HISS+SOC gives monoclinic Mg₂Ca₂PAsI₂ (No. 10) (remark: doubtful: the cell and its end members may not have kept one structure) an energy of mixing from Ca4PAsI2 and Mg4PAsI2 in the P2/m structure of -4.941 meV/atom.